Simulation summary

Q: What does DFT (r2SCAN) give for an O atom (bonded to 1 In, 1 Ga and 1 Zn; 2.70 Å from the defect) (the lower in coupling of 2 such) at an O vacancy holding one H (charge -1; as H on metal; the missing O was bonded to 1 In and 2 Ga; nearest metals Ga at 1.6 Å, Ga at 1.8 Å, In at 2.3 Å, Zn at 3.2 Å and Zn at 3.2 Å) in low-density amorphous structure of InGaZnO4 at 4.75 grams per cubic centimetre (remark: such values missed their lab check; a learned potential made the glass; metals trap two of the electrons, and in HSE06 such forms are almost never as stable as charge +1)?
A: The ¹⁷O C_Q is -4.04 MHz and the quadrupolar asymmetry parameter η_Q is 0.84.